Calculated properties

According to optB88-vdW, the point defect I<sub>Te</sub> in Cu<sub>2</sub>HgGeSe<sub>2</sub>Te<sub>2</sub> [C2] (1 in 8) has a N(E) within ~0.4 eV of E<sub>F</sub> of 0.168 states/eV per atom.
At the HSE06 hybrid DFT level, a neutral N vacancy (site 4 of 6) in Ga3AlN3As [Pm] (32-atom cell, from the pure elements) (remark: doubtful: it includes the strain energy of another functional's geometry) shows a formation enthalpy of 2.39 eV.
At the DFT (PBEsol) level, the point defect Zn<sub>Li</sub> in LiBa<sub>2</sub>CuP<sub>2</sub> (lithium barium copper phosphide) [P-6m2] (1 in 4) (remark: doubtful) shows a net magnetic moment of the simulation cell (spin only) of 0.247 Bohr magnetons and a largest single-site spin moment (m<sub>max</sub>) of 0.013 Bohr magnetons.
At the DFT (PBEsol) level, Ga substituting for Si (site 2 of 2) in LaThPt4Si4 [C2/m] (1 in 12) shows an energy of substitution of 0.39 eV.
At the DFT-LDA level, the point defect Sn<sub>As</sub> (next to 1 As and 3 Re) in Re<sub>3</sub>As<sub>7</sub> (rhenium arsenide) [Im-3m] (1 in 28) shows a N(E) within ~0.4 eV of E<sub>F</sub> of 0.413 states/eV per atom.
At the DFT (PBEsol) level, the (110) surface of SrSbS<sub>2</sub>I [P2<sub>1</sub>/m] (8.4 Å film) shows an electron affinity of 3.94 eV.
At the PBEsol+DMFT level, the (110) surface of NbAu<sub>2</sub>Ag intermetallic [P4/mmm] (4.1 Å film) shows a largest local d moment surviving at long times in the paramagnet of 0.324 Bohr magnetons, a highest instantaneous on-site magnetic moment of the d electrons of 1.812 Bohr magnetons and a m*/m<sub>band</sub> of 1.190.
According to DFT (PBEsol), the (010) surface of Pt3Si [C2/m] (11.7 Å film) has a N(E) within ~0.2 eV of E<sub>F</sub> of 0.533 states/eV per atom.
According to HSE06 hybrid DFT, the point defect Sn<sub>Pb</sub> (next to 2 S, 1 Se and 3 Te) in Pb<sub>5</sub>SSe<sub>2</sub>Te<sub>2</sub> [Cm] (1 in 15) (remark: doubtful: the k-mesh, or the interpolation on it, may be too coarse) has a calculated largest energy gap near the Fermi level of 1.115 eV and a calculated energy gap between occupied and unoccupied states of 1.115 eV.
At the HSEsol level, the neutral point defect V<sub>O</sub> in cubic double perovskite Ba<sub>2</sub>ZnWO<sub>6</sub> (30-atom cell) shows a calculated largest energy gap near the Fermi level of 1.779 eV and a calculated energy gap between occupied and unoccupied states of 1.411 eV.
At the HSE06 hybrid DFT level, the point defect O<sub>As</sub> (site 2 of 3) in In<sub>6</sub>PAs<sub>5</sub> [R3] (1 in 20) (remark: doubtful) shows a net magnetic moment of the simulation cell (spin only) of 1 Bohr magnetons.
At the HISS level, BeZn4S5 [R3m] shows a calculated band gap of 4.19 eV.
According to r2SCAN meta-GGA, Sr2Cu2In2Se3S3 [Cm] has a V/N of 22.4 Å^3/atom.
According to r2SCAN+SOC, the point defect Pb<sub>Si</sub> in C54 TiSi<sub>2</sub> (1 in 24) has a N(E) within ~0.4 eV of E<sub>F</sub> of 0.357 states/eV per atom.
According to HISS, the (001) surface of scheelite-type BaMoO<sub>4</sub> (9.5 Å film) has a calculated lowest direct bandgap of 6.362 eV. In the lab, bulk BaMoO4 (scheelite, I41/a) shows an optical gap of 4.5 eV (powder, ball-milled 5 h at 500 rpm, crystallite size 24 nm, UV-Vis absorption).
According to DFT-LDA, the neutral point defect Li<sub>i</sub> in Cs<sub>3</sub>Li<sub>2</sub>Br<sub>5</sub> (cesium lithium bromide) [Imm2] (30-atom cell) (remark: doubtful: the moment doesn't fit the electron count, so bands are partly filled on this k-mesh) has a net magnetic moment of the simulation cell (spin only) of 0.667 Bohr magnetons and a largest single-site spin moment (m<sub>max</sub>) of 0.041 Bohr magnetons.